First-principles data

HSE06-D3(BJ)//r2SCAN+rVV10 run on (110) facet of MgF2, ligand transfer F* + Si(CH3)3(NMe2) → NMe2* + SiF(CH3)3, which hands NMe2 to a top Mg atom (originally bonded to 5 F), surface unit cell of 1.58 nm² (remark: r2SCAN+rVV10 missed its lab check on barriers) finished: ΔE‡ relative to the adsorbed state = 1.82 eV, saddle-point energy relative to the separated reactants = 0.47 eV, E_TS − E_products(ads) = 0.06 eV, highest overall barrier between any state and a later state, with the desorption step counted = 2.72 eV
RPBE//r2SCAN+rVV10 run on α-cristobalite SiO2(101) at a hydroxyl coverage of 4.9 nm⁻² (one OH per silanol Si), reaction O-InMe(dmp)* + NH3 → O-In(NH2)(dmp)* + CH4 (co-reactant's ligand exchange; following O-H* + InMe2(dmp) → O-InMe(dmp)* + CH4; the grafted In is bonded to one O of the surface; dmp = 3-dimethylaminopropyl), 1.63 nm² surface cell (remark: r2SCAN+rVV10 missed its lab check on barriers; a higher saddle may lie on the way) finished: transition-state energy above the adsorbed reactants = 1.32 eV, saddle-point energy relative to the reactant asymptote = 1.00 eV
rev-vdW-DF2//r2SCAN+rVV10 run on Si(100)-(2×1) surface with one NH2 and one H per dimer (all NH2 on the same side of the dimer row), etch step (*Si)2(*SiH)Si(NH2) + HF(g) + H2O(g) → (*Si)(*SiH)SiF(NH2) + *SiH + H2O(g) (HF breaking the Si-Si back bond, with H2O as the proton's relay), 1.18 nm² supercell (remark: r2SCAN+rVV10 missed its lab check on barriers) finished: intrinsic activation barrier (referenced to the adsorbed reactants) = 1.97 eV
HSE06-D3(BJ)//r2SCAN+rVV10 run on β-Si3N4(0001) with 6.0 NH2 and 6.0 NH per nm², reaction N-H* + V(NMe2)4 → N-V(NMe2)3* + HNMe2 (first ligand exchange), 1.50 nm² cell (remark: r2SCAN+rVV10 missed its lab check on barriers) finished: transition-state energy relative to the adsorbed state = 1.45 eV, ΔE_TS with reactants at infinite separation as reference = 0.76 eV, barrier for the back reaction of the adsorbed products = 0.19 eV
HSE06-D3(BJ)//r2SCAN+rVV10 run on anatase TiO2(001) surface hydroxylated with 4.7 singly coordinated (terminal) OH per nm², reaction O-H* + GaMe3 → O-GaMe2* + CH4 (first ligand exchange), surface cell area 1.28 nm² (remark: r2SCAN+rVV10 missed its lab check on barriers) finished: transition-state energy relative to the adsorbed state = 0.58 eV, ΔE_TS with reactants at infinite separation as reference = -0.43 eV, barrier for the back reaction of the adsorbed products = 1.36 eV
rev-vdW-DF2//r2SCAN+rVV10 run on H-terminated Ge(110) (one H per surface Ge atom), etch step (*Ge)(*GeH)2Ge• + CF4(g) → (*Ge)(*GeH)2GeF + CF3(g) (the dangling bond taking F from CF4), 1.36 nm² supercell (remark: r2SCAN+rVV10 missed its lab check on barriers; semilocal DFT tends to lower or remove radicals' barriers) finished: intrinsic activation barrier (referenced to the adsorbed reactants) = 1.25 eV, saddle-point energy relative to the separated-reactant asymptote = 1.13 eV, transition-state energy relative to the adsorbed products = 0.59 eV, maximum energy increase from any state to any later state along the reaction path, counting desorption = 1.25 eV
r2SCAN+rVV10 run on GaN (10-10) surface, otherwise clean, reaction CH3* + H* → CH4(g) (recombinative desorption) at two bonded surface atoms (B-CH3 and N-H), surface cell area 1.32 nm² (remark: this method missed its lab check on barriers) finished: activation barrier = 2.14 eV, barrier for the back reaction of the adsorbed products = 1.89 eV
r2SCAN+rVV10 run on RuO2 (110) surface, no adsorbates, etch step ClF3(g) → ClF (near the surface, with no covalent bond to it) + 2 F (each on 1 Ru) (ClF3 breaking its Cl-F bond), surface unit cell of 1.18 nm² (remark: not checked against measurements; no saddle was found; r2SCAN+rVV10's magnetism here may be an artefact) finished: energy barrier from the start of the reaction path = 0.00 eV
r2SCAN+rVV10 run on 2×1-reconstructed clean Ge(001), reaction SnH4(g) → SnH3* + H* (dissociative adsorption; SnH3 goes to the Ge atom and H to the Sn atom) at neighbouring atoms of two dimers in one row (bare Ge and bare Sn), surface cell area 2.56 nm² (remark: this method missed its lab check on barriers; a barrierless path may exist; a lower path may exist; may be too high, as neighbouring dimers tilt alike at a saddle) finished: transition-state energy relative to the adsorbed state = 0.81 eV, ΔE_TS with reactants at infinite separation as reference = 0.29 eV, activation energy for the back reaction = 0.32 eV
rev-vdW-DF2//r2SCAN+rVV10 run on (111) facet of CaF2, ligand transfer F* + HCl → Cl* + HF, which hands Cl to a top Ca atom (originally bonded to 7 F), surface unit cell of 1.52 nm² (remark: r2SCAN+rVV10 missed its lab check on barriers; a higher saddle may lie on the way) finished: ΔE‡ relative to the adsorbed state = 0.13 eV, saddle-point energy relative to the separated reactants = -0.20 eV, E_TS − E_products(ads) = 0.28 eV
r2SCAN+rVV10 run on (000-1) surface of InN, hydrogen-terminated away from the reaction site, reaction CH3* + H* → CH4(g) (recombinative desorption) at two neighbouring top atoms (N-CH3 and N-H), 0.75 ML H coverage, 1.30 nm² surface cell (remark: this method missed its lab check on barriers; a higher saddle may lie on the way; a spin crossing wasn't calculated; its electronic state is in doubt; the saddle covers only part of the step) finished: activation barrier = 3.76 eV, barrier for the back reaction of the adsorbed products = 0.35 eV
HSE06-D3(BJ)//r2SCAN+rVV10 run on a-InGaZnO4 slab with a surface OH concentration of 6.9 per nm², reaction O-SiMe2(NMe2)* + H2O → O-SiMe2(OH)* + HNMe2 (co-reactant's ligand exchange; following O-H* + SiMe2(NMe2)2 → O-SiMe2(NMe2)* + HNMe2; the grafted Si is bonded to one O of the surface), 1.16 nm² surface cell (remark: r2SCAN+rVV10 missed its lab check on barriers; a higher saddle may lie on the way; one patch of a glass that a learned potential made) finished: activation energy (from an intermediate) = 1.04 eV, saddle-point energy relative to the reactant asymptote = 0.35 eV, barrier for the reverse step from an intermediate = 0.17 eV
ωB97M-V//r2SCAN+rVV10 run on GaP (110) surface, otherwise clean, reaction In(CH3)2* → InCH3* + CH3* (decomposition of an adsorbed fragment; the group's CH3 moves to a surface Ga atom that is three or more bonds from its site, and its In atom bonds to a surface Ga atom that is three or more bonds from its site) at two bonded surface atoms (Ga-CH3 and P-In(CH3)2), surface cell area 1.25 nm² (remark: r2SCAN+rVV10 missed its lab check on barriers) finished: activation barrier = 0.63 eV, activation energy for the back reaction = 0.18 eV
HSE06-D3(BJ)//r2SCAN+rVV10 run on hydroxylated bixbyite In2O3(111) with 3.4×10¹⁴ cm⁻² bridging OH groups, reaction O-SnCl3* + H2O → O-SnCl2(OH)* + HCl (co-reactant's ligand exchange; following O-H* + SnCl4 → O-SnCl3* + HCl; the grafted Sn is bonded to one O and one OH of the surface), surface cell area 1.78 nm² (remark: r2SCAN+rVV10 missed its lab check on barriers; no saddle was found; the barrier may be largely the molecule's release from another site) finished: transition-state energy relative to the adsorbed state = 1.66 eV
r2SCAN+rVV10 run on bare Ta(110) surface, reaction NH3 → NH2* + H* (dissociative adsorption), surface cell area 1.23 nm² (remark: this method missed its lab check on barriers) finished: transition-state energy relative to the adsorbed state = 0.61 eV, ΔE_TS with reactants at infinite separation as reference = -0.63 eV, activation energy for the back reaction = 2.15 eV
PBE0-D3(BJ) on r2SCAN+rVV10 geometries run on amorphous Si40O40N18C10H14 cell representing SiOCN with 11 at.% H, reaction Si-C + HBr → Si-Br + H-C of one molecule with one Si-C bond, at the bond with the most stable TS found (remark: barely checked against measurements; the glass is a bond-switching model; probably about 0.2 eV too low, to judge by coupled cluster on molecules) finished: activation energy E_a from the lowest-energy pre-reaction state at the bond = 1.13 eV
RPBE//r2SCAN+rVV10 run on (NH2 + H)/GaN(10-10) at a coverage of one NH2 on each surface Ga and one H on each surface N, reaction N-Ga(NMe2)2* + NH3 → N-Ga(NH2)(NMe2)* + HNMe2 (co-reactant's ligand exchange; following N-H* + Ga(NMe2)3 → N-Ga(NMe2)2* + HNMe2; the grafted Ga is bonded to one NH and one NH2 of the surface), 0.99 nm² surface cell (remark: r2SCAN+rVV10 missed its lab check on barriers; a higher saddle may lie on the way) finished: activation energy, taken as the largest minimum-to-saddle rise = 0.63 eV, saddle-point energy relative to the reactant asymptote = 0.45 eV, reverse E_a, largest rise from a local minimum to a saddle along the reverse path = 0.37 eV
rev-vdW-DF2//r2SCAN+rVV10 run on hydroxylated monoclinic HfO2(-111), with 2.3 terminal OH and 2.3 bridging OH per nm², reaction O-H* + O-Mg(OH)* → (O)2Mg* + H2O (condensation; following O-H* + MgCp2 → O-Mg(C5H5)* + CpH and then O-Mg(C5H5)* + H2O → O-Mg(OH)* + CpH; the grafted Mg is bonded to two O and one OH of the surface), 1.31 nm² cell (remark: not checked against measurements) finished: activation energy = 1.29 eV, transition-state energy relative to the adsorbed products = 0.03 eV, overall barrier height including desorption, max(E_j − E_i) over all states i and later states j = 2.48 eV
rev-vdW-DF2//r2SCAN+rVV10 run on (100) facet of HfF4, ligand transfer F* + CH3COOH → CH3COO* + HF, which hands CH3COO to a top Hf atom (originally bonded to 6 F), surface unit cell of 1.52 nm² (remark: r2SCAN+rVV10 missed its lab check on barriers) finished: ΔE‡ relative to the adsorbed state = 1.13 eV, saddle-point energy relative to the separated reactants = -0.48 eV, E_TS − E_products(ads) = 0.23 eV
RPBE//r2SCAN+rVV10 run on hydroxylated wurtzite ZnO(0001) with 5.6 bridging OH/nm², reaction O-H* + SiH3(NiPr2) → O-SiH3* + HNiPr2 (first ligand exchange), surface cell area 1.08 nm² (remark: r2SCAN+rVV10 missed its lab check on barriers; a barrierless path may exist; a higher saddle may lie on the way; other bonds change too; the polar slab has an unscreened field) finished: transition-state energy relative to the adsorbed state = 0.48 eV
r2SCAN+rVV10 run on bare W(110) surface, reaction F* + H* → HF (ligand's removal by adsorbed hydrogen; following HF → F* + H*), surface cell area 1.13 nm² (remark: not checked against measurements) finished: activation barrier = 1.86 eV, barrier for the back reaction of the adsorbed products = 0.08 eV, energetic span δE, max(E_j − E_i) with state j after state i, desorption included = 2.19 eV
RPBE//r2SCAN+rVV10 run on GaAs(110) surface with every top-layer Ga capped by one OH and every top-layer As capped by one H, reaction O-H* + Hf(NMe2)4 → O-Hf(NMe2)3* + HNMe2 (first ligand exchange), surface cell area 1.35 nm² (remark: r2SCAN+rVV10 missed its lab check on barriers; a barrierless path may exist; a lower path may exist; a more strongly bound state lies off this path) finished: transition-state energy relative to the adsorbed state = 0.04 eV
HSE06-D3(BJ)//r2SCAN+rVV10 run on bare monoclinic ZrO2(-111), etch step *OH + *OH → *O + H2O(g) (H2O forming from OH and a neighbouring OH; once the site has reacted with 2 HF), 1.33 nm² cell (remark: not checked against measurements; the initial surface may have a lower form) finished: activation barrier = 1.67 eV, E_TS − E_products(ads) = 0.51 eV
rev-vdW-DF2//r2SCAN+rVV10 run on GaF3(01-12) at its fivefold site, ligand transfer F* + GeCl4 → Cl* + GeFCl3, which hands Cl to a top Ga atom (originally bonded to 5 F), 2.01 nm² cell (remark: r2SCAN+rVV10 missed its lab check on barriers) finished: ΔE‡ relative to the adsorbed state = 0.28 eV, saddle-point energy relative to the separated reactants = -0.31 eV, E_TS − E_products(ads) = 0.17 eV
RPBE//r2SCAN+rVV10 run on InP (110) surface, otherwise clean, reaction Ga(CH3)2* → GaCH3* + CH3* (decomposition of an adsorbed fragment; the group's CH3 moves to a surface In atom that is bonded to its site, and its Ga atom bonds to a surface P atom that is two bonds from its site) at two bonded surface atoms (In-CH3 and P-Ga(CH3)2), surface cell area 1.47 nm² (remark: r2SCAN+rVV10 missed its lab check on barriers) finished: activation barrier = 0.81 eV, activation energy for the back reaction = 0.34 eV
PBE0-D3(BJ) on r2SCAN+rVV10 geometries run on H12Si108 model of a-Si:H with 10% H, reaction Si-Si + HCl → Si-Cl + H-Si of one molecule with one Si-Si bond, 2 typical bonds, averaged (remark: barely checked against measurements; a learned potential made the glass; probably about 0.2 eV too low, to judge by coupled cluster on molecules; many such bonds gave no path; the molecule may have easier ways to react; at some sites the attacked bond doesn't fully break) finished: activation energy E_a from the lowest-energy pre-reaction state at the bond = 0.30 eV
ωB97M-V//r2SCAN+rVV10 run on LiF(100), ligand transfer F* + B(NMe2)3 → NMe2* + BF(NMe2)2, which hands NMe2 to a top Li atom (originally bonded to 5 F), 1.18 nm² cell (remark: r2SCAN+rVV10 missed its lab check on barriers; a lower path may exist; a surface atom is also pulled from its site; the saddle may be that of another motion) finished: ΔE‡ relative to the adsorbed state = 2.94 eV, saddle-point energy relative to the separated reactants = 2.40 eV, E_TS − E_products(ads) = 0.10 eV
r2SCAN+rVV10 run on MoS2 monolayer missing one top S in every 16, etch step CH3Cl(g) → CH3 (near the surface, with no covalent bond to it) + Cl (on 3 Mo) (CH3Cl breaking its C-Cl bond), 1.40 nm² supercell (remark: not checked against measurements) finished: intrinsic activation barrier (referenced to the adsorbed reactants) = 0.79 eV, saddle-point energy relative to the separated-reactant asymptote = 0.51 eV, energy barrier for the reverse reaction = 0.28 eV, ΔE‡_overall (maximum of E_j − E_i with state j after state i) = 0.79 eV
HSE06-D3(BJ)//r2SCAN+rVV10 run on otherwise H-covered diamond(111) surface, reaction SiH3* → SiH2* + H* (decomposition of an adsorbed fragment; the group's H moves to a surface C atom that is two bonds from its site) at two neighbouring top atoms (C-SiH3 and bare C), 0.88 nm² surface cell (remark: r2SCAN+rVV10 missed its lab check on barriers) finished: activation energy = 0.52 eV, backward energy barrier = 1.03 eV
HSE06-D3(BJ)//r2SCAN+rVV10 run on hydroxylated α-phase Al2O3(0001) at 15.3 bridging OH per nm², reaction O-H* + SiHMe3 → O-SiMe3* + H2 (first ligand exchange), 1.37 nm² surface cell (remark: r2SCAN+rVV10 missed its lab check on barriers) finished: transition-state energy above the adsorbed reactants = 1.75 eV, saddle-point energy relative to the reactant asymptote = 1.17 eV, transition-state energy relative to the adsorbed products = 0.82 eV, overall barrier height including desorption, max(E_j − E_i) over all states i and later states j = 1.75 eV
rev-vdW-DF2//r2SCAN+rVV10 run on bare Si(001)-(2×1) surface, biaxial strain +1.5%, reaction Pb (adatom) + Si (top layer) → Pb (top layer) + Si (adatom) (an adatom's exchange into the top layer), surface cell area 2.44 nm² (remark: not checked against measurements; a bare dimer is flat rather than buckled in some state; a structure isn't fully relaxed; its electronic state is in doubt; on this stretched face a flat dimer may be lower) finished: activation barrier = 1.63 eV, activation energy for the back reaction = 1.23 eV